| crystal | space group | case | functional | result |
|---|---|---|---|---|
| TaNb$_5$As$_3$P$_3$ | Imm2 | neutral niobium vacancy (VNb) (site 2 of 5), 48 atoms per supercell | r2SCAN+D3(BJ) | electronic density of states near the Fermi level (within about 0.4 eV) 0.352 states/eV per atom |
| Ag$_3$Cu$_4$ | I4/mmm | - | MACE-MPA-0 (machine-learned potential) | bulk modulus B 100 GPa |
| (10-10)-oriented AuRhO$_2$ surface | P6$_3$/mmc | film 13.3 angstroms in thickness | r2SCAN+D3(BJ) | surface energy 1.5 J m⁻² |
| (100)-oriented Ti$_2$V$_3$Si$_4$ surface | P2$_1$/c | film 12.1 angstroms in thickness | HISS | calculated band gap 0.0 eV |